Calculated properties

* aqueous-phase peracetic acid oxidation of the Ge-Si bond in a Ge(GeH₃)₂(OH)-SiH₃ cluster representing SiGe, 3 further explicit waters, etchant at 1 mol/L, multistep oxidation: ωB97M-V/C-PCM//B3LYP-D4 (remark: this method missed its lab check; the vibrations don't confirm a saddle; ωB97M-V's barriers for Ge and SiGe are far above those from measured etch rates) ΔG‡ at 25 °C (maximum rise in G from the reactants or any prior minimum) 79.0 kJ/mol, base-10 logarithm of the per-bond Eyring rate in s⁻¹ at 25 °C and an etchant concentration of 1 mol L⁻¹ -1.0
* aqueous cleavage of the Ti-N bond of Ti(NH2)3-NHTi(NH2)3 (a cluster model of a nitrogen-rich nitride of Ti) by H3PO4, 3 further explicit waters, etchant at 1 mol/L, a path on which the metal first binds the new group: r²SCAN-D4/SMD//B3LYP-D4 (remark: this method missed its lab check; rough, as its top isn't a saddle; the metal has fewer neighbors than in many solids, so may react far more easily than its film; the metal may hold too few waters; ωB97M-V's barriers on metals are below measured ones; forms with a further bridge, which can be much lower, were left out) ΔG‡ at 25 °C (maximum rise in G from the reactants or any prior minimum) 47.9 kJ/mol, base-10 logarithm of the per-bond Eyring rate in s⁻¹ at 25 °C and an etchant concentration of 1 mol L⁻¹ 4.4
* the aqueous cleavage of the Si-N bond of Si(OH)3-NHSiH3 (a cluster model of silicon nitride) by HO2⁻ (keeping its O-O bond), 3 further explicit waters, etchant at 1 mol/L, associative path: ωB97M-V/C-PCM//B3LYP-D4 (remark: this method missed its lab check; ωB97M-V's Si-N barriers are far below those from measured etch rates) ΔG‡ at 25 °C (maximum rise in G from the reactants or any prior minimum) 55.4 kJ/mol, base-10 logarithm of the per-bond Eyring rate in s⁻¹ at 25 °C and an etchant concentration of 1 mol L⁻¹ 3.1
* reaction in water in which HO₂⁻ oxidizes the Si-H bond of SiH(GeH₃)₂-H (a molecular model of SiGe), 3 further explicit waters, etchant at 1 mol/L, multistep oxidation: LC-ωPBE-D3(BJ)/SMD//B3LYP-D4 (remark: this method missed its lab check) ΔG‡ at 25 °C (maximum rise in G from the reactants or any prior minimum) 113.3 kJ/mol, base-10 logarithm of the per-bond Eyring rate in s⁻¹ at 25 °C and an etchant concentration of 1 mol L⁻¹ -7.1